1. Hf2TiN (R-3m): r2SCAN meta-GGA density ρ 10.66 g/cm³, energy relative to competing phases 152 meV per atom, energy of cohesion 6.48 eV/atom, density of states at the Fermi level 0.61 per eV per atom
2. NiAs-type CuSn: r2SCAN meta-GGA K0 90 GPa
3. orthorhombic CsCuHfSe3 (Cmcm): r2SCAN+rVV10 density ρ 6.50 g/cm³, energy relative to competing phases -27 meV per atom, energy of cohesion 4.60 eV/atom
4. Zr3RuO (Cmcm): r2SCAN meta-GGA Wulff shape elongation 1.02, flatness of the minimum-surface-energy crystal shape 1.2, largest {hkl} Wulff area fraction 24 %, average surface energy γ_avg of the Wulff particle 1.75 J m-2, E_f of a 5 nm nanoparticle -1.195 eV/atom, sphericity of the equilibrium crystal shape 0.94